Simulation summary

bare (100) face of TiN, reaction Ru(EtCp)2 → C14H17Ru* + H* (by C-H scission, on the surface's metal atoms; Ru(EtCp)2 = bis(ethylcyclopentadienyl)ruthenium) at a full inhibitor layer of bis(dimethylamino)dimethylsilane (bound by SiMe2(NMe2)2 → SiC4H12N* + C2H6N*; 1.1 per nm²), surface cell area 1.78 nm², p = 10 Pa; transition-state theory on rev-vdW-DF2//r2SCAN+rVV10 (remark: not checked against measurements; from a constrained structure, not a true saddle; with estimated vibrations); Arrhenius parameter Ea for the rate constant from the adsorbed state at 250 °C 1.53 eV; log10(k/s⁻¹) from the adsorbed state at 250 °C -1.3; log10 of the reactive uptake coefficient at 250 °C -14.3
gaseous Zn(NCO), name: (isocyanato)zinc; ωB97X-D3(BJ); zero-point energy EZP 0.346 eV
adsorbed H2O + adsorbed F → adsorbed HF + adsorbed OH on Al-terminated θ-CuAl2(001); harmonic transition-state theory on rev-vdW-DF2 (remark: this method missed its lab check on barriers; a lower minimum lies just before the saddle); log10 of the site-normalized forward rate constant in s⁻¹ at unit coverages, 200 °C 6.8; log10 of the site-normalized forward rate constant in s⁻¹ at unit coverages, 300 °C 8.0; log10 of the site-normalized forward rate constant in s⁻¹ at unit coverages, 400 °C 8.9
amorphous GaZnO_x (Ga/Zn = 5/1), O atom (neighbours Ga at 1.84 Å (which has 4 O), Ga at 1.91 Å (3 O), Ga at 2.00 Å (5 O); 3.38 Å from the defect) at an O vacancy holding one H (charge 0; as H on metal; the missing O was bonded to 3 Ga; nearest metals Ga at 1.8 Å, Ga at 2.0 Å, Ga at 2.1 Å, Ga at 3.2 Å and Ga at 3.4 Å); r2SCAN meta-GGA (remark: not checked against measurements; a learned potential made the glass; it may ionize in a larger cell; this form is never the stable one in HSE06); isotropic ¹⁷O hyperfine constant a_iso -72.5 MHz; ¹⁷O hyperfine principal value (smallest in magnitude) -63.7 MHz; intermediate-magnitude ¹⁷O A-tensor principal component -64.0 MHz; principal ¹⁷O hyperfine coupling constant of largest magnitude -89.8 MHz